orthorhombic Cu₃Ge(100) surface, Cu₃Ge termination above Cu₃Ge by r²SCAN => work function 4.83 eV [experimental value: Cu3Ge (Pmmn): work function = 4.47 eV (epitaxial film on sapphire, average value, Kelvin probe force microscopy)]